Computed values

[r²SCAN] HfZrO4 in Pc, S on O's site, on the O site with 2 Hf + 2 Zr neighbours at a mean 2.19 Å, net spin 1 μB at charge +5 and 0 μB at charge +4, in a metastable form at charge +4 (remark: it has rearranged away from the named sites; one charge is never the lowest (negative U); an unsure charge correction; one vibration describes it poorly; a lower structure may be missing; such values missed their lab check): effective phonon frequency ħΩ for charge state +5 in the +5/+4 configuration coordinate diagram = 32 meV, HR factor, q = +4, starting at the q = +5 geometry = 61, effective phonon frequency ħΩ for charge state +4 in the +5/+4 configuration coordinate diagram = 32 meV, photoluminescence linewidth at 0 K for recombination of a conduction-band electron with the defect in charge state +5 = 0.44 eV
[DD-r²SCAN] m-HfO2, La_Hf-Zr_Hf pair, total spin moment of 3 μB in the +2 charge state and 2 μB in the +1 charge state (remark: such values missed their lab check): effective phonon frequency ħΩ for charge state +2 in the +2/+1 configuration coordinate diagram = 26 meV, E_rel (q = +1, from the q = +2 geometry) = 1.38 eV, HR factor, q = +1, starting at the q = +2 geometry = 42, effective phonon frequency ħΩ for charge state +1 in the +2/+1 configuration coordinate diagram = 28 meV, photoluminescence linewidth at 0 K for recombination of a conduction-band electron with the defect in charge state +2 = 0.54 eV